Calculated properties

Crystal, System, Method, Fragment spin population of reactant 1
precursor complex in the gas-phase ligand metathesis of MoOCl3 with Al(C2H5)3 giving MoO(C2H5)Cl2 and Al(C2H5)2Cl, doublet spin state, ωB97X-D3(BJ), 1.00